First-principles data

We ran RPBE ΔSCF on r2SCAN+rVV10 geometries on a surface Mo atom (bonded to 10 Mo, and to N of the adsorbate; 0.2 Å above the adsorbate-free surface's top heavy atom; one of 3 alike) beside intact adsorbed Ta(NtBu)(NEt2)3 on clean Mo(110) surface (coverage 0.65 per nm²) (remark: its lab check passed, but had no case like this) and found that its Mo 3d5/2 core-level binding energy (CLBE, Fermi-level reference, aligned to one measured peak) is 227.82 eV and its EB(Mo 3d5/2) − EB(substrate Mo 3d5/2) is -0.08 eV.

When the band of the rock of CH3 bonded to C (mixed with the twist of CH2 bonded to C and Zn; twist of CH2 bonded to C and Rh; the highest in wavenumber of 4 such; 2 modes per cell) at the reacting site after the step ZnEt2 → ZnEt* + Et* on clean Rh(111) surface (1.0 nm² cell) is calculated with r2SCAN+rVV10 (remark: the product may have lower forms), the assigned motion's contribution to the vibrational band is 47 %.

When the removal of one surface atom as H2O(g) on restructured clean m-ZrO2(001) after adsorption of 5.6 HF molecules per nm² (1.07 nm² cell) is calculated with r2SCAN+rVV10 (remark: not checked against measurements; a rebuilt layer, which a real surface needn't reach; an upper bound), the lowest removal energy found among the sites, with any ligands supplied by the surface is 1.30 eV.

When Al on Zr's site next to Al on Zr's site in HfZrO4 (space group Pc) (polar orthorhombic phase, Hf and Zr in alternate (001) planes, charge -1, spin 1/2, about C1 symmetry, nucleus: Al with 6 O at 1.87 to 2.04 Å, part of the defect, 1.87 Å from the atom with the most spin) is calculated with DD-PBE0 on HSE06 geometries (remark: this charge is never the stable one; the isotropic part lacks core polarization), the isotropic ²⁷Al HFCC is -28.8 MHz and the ²⁷Al anisotropic hyperfine constant b (A∥ = a + 2b) is 1.31 MHz.

When In-Gd codoped zincblende AlN with 8.33% and 8.33% of the cations replaced, respectively (stress-free, one quasi-random Al40In4Gd4N48 cell) is calculated with LDA (remark: not checked against measurements), the a lattice parameter is 4.463 Å.

We ran ωB97M-V//r2SCAN+rVV10 on the reaction Zr* + 4 F* + SiI4(g) → ZrF3I(g) + SiFI3(g) at the added Zr atom (originally bonded to 6 F) on β-ZrF4(100) with one added ZrF4 unit (1.54 nm² cell) (remark: r2SCAN+rVV10 missed its lab check on which materials etch) and found that its overall reaction energy per atom removed is 1.82 eV.

When an In atom (neighbours O at 2.09, 2.17, 2.17, 2.17 and 2.39 Å; H at 1.92 Å; nearest metal Zn at 2.86 Å; 1.92 Å from the defect) at interstitial H (charge -1; as H on metal; nearest metals In at 1.9 Å, In at 2.0 Å, Zn at 2.8 Å, In at 2.9 Å and Zn at 3.1 Å) in amorphous In-Zn oxide (In:Zn = 1:2) is calculated with HSE06 on r2SCAN geometries (remark: such values missed their lab check, which had only other elements; a learned potential made the glass; usually not the lowest form at this charge; the sign means little, as η is near 1), the quadrupole coupling constant C_Q of ¹¹⁵In is -188 MHz and the quadrupolar asymmetry is 0.92.

We ran TASK on V_O near the a-SiO2/a-InGaZnO4 interface, model 2 (5.7 Å into the amorphous SiO2 from interface 2, at a site bonded to 2 Si) (remark: one site in one model; a metastable level in HSE06; a lower state of another sort isn't counted; not converged with the cell's size; the same calculation in HSE06 missed its lab check) and found that its (+2/+1) charge transition level above the VBM of amorphous InGaZnO4 is 1.65 eV.

When Ca on an interstitial site at the Shockley partial with a 90° angle between Burgers vector and dislocation line in Si (space group Fd-3m) (Burgers vector 1/6⟨112⟩, line along ⟨110⟩, glide plane (111), core structure: glide set, with the single-period reconstruction, one defect per 15.4 Å of line) is calculated with r2SCAN, the nearest-neighbour distance of Ca in the bulk, charge state +2 is 2.58 Å and the net charge on the calcium atom from Löwdin population analysis, for the bulk defect with total charge +2 is 1.78 e.

When P on Si's site near Si on Co's site in CoSi (space group P2_13) is calculated with RPBE + defect scattering theory (remark: not checked against measurements; only the initial slope, as a whole at.% may add far less; another form has nearly the same energy; may not be converged with the cell's size), the residual resistivity increase per at.% of defects, dilute limit is 3190 μΩ cm per at.%.

When Al on La's site next to a vacancy of O in hexagonal La2O3 (space group P-3m1) (charge +1, spin 1/2, on the O site with 6 La at a mean 2.73 Å, about Cs symmetry, nucleus: La with 7 O at 2.32 to 2.73 Å, 7.43 Å from the atom with the most spin, mean of 2 alike) is calculated with PBEsol on HSE06 geometries (remark: the isotropic part lacks core polarization), the ¹³⁹La isotropic hyperfine coupling constant is 16.1 MHz and the anisotropic HF constant b of ¹³⁹La (defined by A∥ = a + 2b) is 0.17 MHz.

When an O atom (bonded to 3 Ga; 2.61 Å from the defect) at an O vacancy holding two H (charge +2; as one H on metal and a hydroxyl; the missing O was bonded to 3 Ga; nearest metals Ga at 1.7 Å, Ga at 2.1 Å, Ga at 2.9 Å, Ga at 3.3 Å and Ga at 3.4 Å) in glassy Ga2O3 is calculated with r2SCAN (remark: not checked against measurements; a learned potential made the glass; without the cell's charged background, about 0.2 eV higher per unit of positive charge; with the core hole its sign may differ), the initial-state O 1s core-level binding energy shift relative to the O average in the defect-free film is 0.05 eV and the initial-state O 1s core-level binding energy shift relative to the same atom in the defect-free structure is 0.28 eV.

We ran CCSD(T)//ωB97X-D3(BJ) on the bimolecular gas-phase exchange ZrF4 + GeH4 → ZrHF3 + GeH3F (remark: not checked against measurements) and found that its enthalpy change of the reaction at 298 K is 170.7 kJ mol⁻¹.

We ran HSE06 on B on the O site in rhombohedral AlLaO3 (with the pure elements as reservoirs) (remark: not checked against measurements) and found that its charge-state +3 formation energy (EF at the VB maximum) is -0.74 eV, its charge-state +2 formation energy (EF at the VB maximum) is 2.80 eV, its charge-state -1 formation energy (EF at the VB maximum) is 14.05 eV, its charge-state -2 formation energy (EF at the VB maximum) is 18.39 eV and its charge-state -3 formation energy (EF at the VB maximum) is 23.14 eV.

We ran LAK on r2SCAN geometries on a Ga atom (bonded to 4 O; 3.95 Å from the defect) at interstitial H (charge +1; as a hydroxyl; nearest metals Ga at 2.4 Å, In at 2.6 Å, In at 2.7 Å, In at 3.4 Å and In at 3.6 Å) in amorphous indium-gallium oxide (3:1 In:Ga) (remark: such values missed their lab check; a learned potential made the glass; the sign means little, as η is near 1) and found that its quadrupole interaction constant C_Q of the ⁷¹Ga nucleus is -19.3 MHz.

We ran HSE06 on Pb on the Al site in ordered Ga0.75Al0.25P (space group P-43m) (an ordered alloy) (remark: this method missed its lab check) and found that its highest stable charge q is 1 e.